Simulation summary

Compound	System	Functional	Remark	Result
amorphous Ta2O5 with 4.7 OH per nm², carrying the product of O-H* + MoOF4 → O-MoOF3* + HF	reaction MoOF3* + H2 → MoHF3(OH)*, 1.27 nm² cell	r²SCAN+rVV10	one patch of a glass that a learned potential made; the precursor's own reaction is doubtful; the slab has a lower form	length of the new H-O bond in the product 0.96 angstrom; length of the new Mo-H bond in the product 1.66 angstrom
β-Si3N4(0001) with 6.0 OH and 6.0 NH per nm², carrying the product of O-H* + Ru(PhEt)(Et-chd) → O-Ru(PhEt)(Et-chd·H)*	reaction Ru(PhEt)(Et-chd·H)* + H2 → RuH(PhEt)(Et-chd·H)* + H* (with that H on an atom that held the fragment), 1.50 nm² cell	r²SCAN+rVV10	a product has no bond to the surface, and might desorb; other bonds change too; the slab has a lower form	length of the new H-O bond in the product 0.99 angstrom; length of the new Ru-H bond in the product 1.59 angstrom
amorphous TiO2 with 4.1 OH per nm², carrying the product of O-H* + Ru(chd)(CO)3 → O-Ru(CO)3(chd·H)*	reaction Ru(CO)3(chd·H)* + H2 → RuH(CO)3(chd·H)* + H* (with that H on an atom that held the fragment), 1.46 nm² cell	r²SCAN+rVV10	one patch of a glass that a learned potential made	length of the new H-O bond in the product 0.96 angstrom; length of the new Ru-H bond in the product 1.64 angstrom